optPBE-vdW run on monoclinic C5 Ta1 W1 Zr3 (Cm), point defect V_Zr^{×} (site 2 of 3), 30-atom simulation cell finished: electronic DOS in a window of about ±0.4 eV centered on the Fermi energy = 0.343 states/eV per atom
DFT (PBEsol) run on orthorhombic As1 Ga2 In1 N2 (Imm2), point defect V_Ga^{×} (next to 4 N), 30-atom simulation cell finished: electronic DOS in a window of about ±0.4 eV centered on the Fermi energy = 0.168 states/eV per atom
vdW-DF3-opt2 run on ZnNi2Se4 (I41/amd), neutral Zn interstitial, 28-atom cell (remark: doubtful: a label or description may not fit the structure that was computed) finished: electronic DOS in a window of about ±0.4 eV centered on the Fermi energy = 0.619 states/eV per atom
r2SCAN meta-GGA run on tetragonal Pd1 Ru1 Zr4 (P4/mmm), point defect V_Ru^{×}, 24-atom simulation cell finished: electronic DOS in a window of about ±0.4 eV centered on the Fermi energy = 0.758 states/eV per atom
DFT (PBEsol) run on Ti4TaV3C4 (R3m) finished: electronic DOS in a window of about ±0.4 eV centered on the Fermi energy = 0.811 states/eV per atom
WC run on monoclinic Ga2 In5 Sn4 (C2/m) finished: electronic DOS in a window of about ±0.4 eV centered on the Fermi energy = 0.456 states/eV per atom
HSE06 hybrid DFT run on rhombohedral Ba1 Ga4 Ir2 Rh1 (R-3m), point defect Pt_Ir, 1 out of 8 finished: electronic DOS in a window of about ±0.4 eV centered on the Fermi energy = 0.319 states/eV per atom
HISS run on cubic P1 Pd2 (Fm-3m), point defect Cu_Pd, 1 out of 16 finished: electronic DOS in a window of about ±0.4 eV centered on the Fermi energy = 0.448 states/eV per atom
HSE06+D3(BJ) run on Hf2ZrSn2Se10 (P-1) (remark: doubtful: the average over energy may be far from the value at the Fermi level itself, and can even change the other way) finished: electronic DOS in a window of about ±0.4 eV centered on the Fermi energy = 0.094 states/eV per atom
DFT (PBEsol) run on cubic Pu1 S1 (Fm-3m) finished: electronic DOS in a window of about ±0.4 eV centered on the Fermi energy = 2.776 states/eV per atom, spin polarization near EF = 87.69 %, modulus of rigidity (Hill average) = 51.06 GPa, Young's modulus (Voigt–Reuss–Hill average) = 128.6 GPa, elastic stiffness constant C11 = 246.5 GPa, elastic stiffness constant C12 = 10.15 GPa
DFT (PBEsol) run on Nb2 Pd1 Te6, 2D form finished: electronic DOS in a window of about ±0.4 eV centered on the Fermi energy = 0.377 states/eV per atom
HSE06 hybrid DFT run on hexagonal La1 Ni1 P1 (P63/mmc) finished: electronic DOS in a window of about ±0.4 eV centered on the Fermi energy = 0.295 states/eV per atom
HSE06 hybrid DFT run on BaPt2Ga2 (P4/nmm), neutral Pt vacancy (5-fold site), 30-atom cell finished: electronic DOS in a window of about ±0.4 eV centered on the Fermi energy = 0.428 states/eV per atom
r2SCAN meta-GGA run on tetragonal Al5 Ir1 (I4/mcm), point defect Kr_i^{×}, 24-atom simulation cell finished: electronic DOS in a window of about ±0.4 eV centered on the Fermi energy = 0.229 states/eV per atom
MGGAC run on tetragonal Ga1 La2 Rh4 Sn3 (P-4m2), point defect Ga_La^{×}, 30-atom simulation cell finished: electronic DOS in a window of about ±0.4 eV centered on the Fermi energy = 0.547 states/eV per atom
WC run on trigonal Ca1 Co1 O6 Te1 (P312), point defect Li_i^{×}, 27-atom simulation cell finished: electronic DOS in a window of about ±0.4 eV centered on the Fermi energy = 0.443 states/eV per atom, spin polarization near EF = -57.46 %, net spin magnetisation per cell = 1.996 μB, highest spin moment of any atom = 0.518 μB